First-principles data

| Crystal | Symmetry | Functional | Total magnetic moment per atom [μ_B/atom] |
|---|---|---|---|
| Fe2AgIn3 | P4/mmm | optPBE-vdW | 0.7 |